Simulation summary

Within PBEsol+D3(BJ), hexagonal lithium borocarbide (P-6m2) is found to have a volume of 7.4 Å³/atom.
Within non-SCC DFTB (tight binding), orthorhombic tridymite (silica) (C222$_1$) (uniaxial strain ε = +1.6% along [100]) is found to have an energy relative to the unstrained cell of 0.491 meV/atom and a uniaxial stress, positive in tension of 0.690 GPa.
NaRhS2 (R-3m) was studied in DFT-HSE06, where its computed smallest direct gap equals 2.305 eV and its hole mass (harmonic mean over directions) equals 1.508 m_e.
tetragonal yttrium disilicide (I4/mmm) was studied in OFR2, where its density of states within about 0.2 eV of the Fermi level equals 0.346 states/eV per atom and its mean Fermi velocity equals 7.835 10⁵ m/s.
Within PET-OMAD-S (machine-learned potential), monoclinic LaSi$_4$Ge (Cm) is found to have a bulk modulus of 87 GPa.
tetragonal AuLiCuPSe$_4$ (I-4) was studied in MACE-MPA-0 (machine-learned potential), where its formation energy equals -0.30 eV/atom.
Within PET-OMat-S (machine-learned potential), tetragonal Hf$_2$TiRh (P4/mmm) is found to have a bulk modulus of 132 GPa.
Within DFT-HSE06, Hg2Zn4S5Se (R3m) (+2% biaxial strain in the (0001) plane) (remark: without LO-TO splitting) is found to have a highest zone-center phonon of 328 cm-1.
Within DFT-PBEsol, orthorhombic Rb$_4$Li$_2$BiSb (Amm2) (uniaxial strain ε = +3% along [001]) is found to have a lowest optical phonon at the zone centre (negative if imaginary) of 43.34 cm⁻¹.
Within vdW-DF-cx, trigonal LaYCN$_2$O$_2$ (P3m1) is found to have a lowest optical phonon at the zone centre (negative if imaginary) of 101.9 cm⁻¹.
Within vdW-DF2, Zn3CdO4 (Pmmm) (remark: without LO-TO splitting) is found to have a highest zone-center phonon of 468 cm-1.
monoclinic InAl$_2$GaTeSe$_3$ (Cm) was studied in PET-OMat-S+D3(BJ) (machine-learned potential), where its formation energy equals -0.50 eV/atom.